DFT results

AlFeK2O4 (C2221), (110)-oriented surface
functional: r2SCAN+U
VBM depth below vacuum: 4.1 eV